First-principles data

SCAN gives a Ge-for-N substitution (Ge_N) in rhombohedral InScN₂ (R3̄m) (1 in 14) (remark: doubtful) a total magnetic moment per cell of 0.997 μ_B.

RPBE+D3 predicts that a Ge-for-P substitution (Ge_P) (next to 3 Al and 1 Ga) in trigonal AlGa₂P₂As (P3m1) (1 in 8) (remark: doubtful) has a total magnetic moment per cell of 0.085 μ_B and a maximum spin magnetic moment on a single atom of 0.008 μ_B.

r²SCAN+rVV10 gives a Cl-for-O substitution (Cl_O) (3-fold site) in γ-HMnO₂ (1 in 16) a total magnetic moment per cell of 0.994 μ_B and a maximum spin magnetic moment on a single atom of 3.893 μ_B.

DFT-LDA gives Pb substituting for In in corundum-type In2O3 (R-3c) (1 in 12) (remark: doubtful) a total magnetic moment per cell of 0.396 μ_B and a maximum spin magnetic moment on a single atom of 0.087 μ_B.

DFT-LDA gives Si substituting for Sb in a sheet of BiSbTe3 (under +0.8% of biaxial strain in its plane, 25% Si) (remark: doubtful: the moment doesn't fit the electron count, so bands are partly filled on this k-mesh) a total magnetic moment per cell of 0.767 μ_B and a maximum spin magnetic moment on a single atom of 0.118 μ_B.

GGA-PBE gives Ta substituting for Mo in CaMoO4 (I41/a) (25% Ta) (remark: doubtful) a total magnetic moment per cell of 0.000 μ_B and a maximum spin magnetic moment on a single atom of 0.000 μ_B.

GGA-PBEsol predicts that an As-for-S substitution (As_S) in B3 beryllium sulfide (6.25% As) (remark: doubtful) has a total magnetic moment per cell of 0.084 μ_B and a maximum spin magnetic moment on a single atom of 0.018 μ_B.

GGA-PBE gives Hg substituting for Al in AgAlO2 (P63/mmc) (under +1% of biaxial strain in the (0001) plane, 25% Hg) (remark: doubtful: the moment doesn't fit the electron count, so bands are partly filled on this k-mesh) a total magnetic moment per cell of 0.777 μ_B and a maximum spin magnetic moment on a single atom of 0.298 μ_B.